Crystal; Space group; Theory; D(E) averaged from about 0.4 eV below to about 0.4 eV above EF [states/eV per atom]
Y3SeS2; Immm, No. 71; PBE; 0.428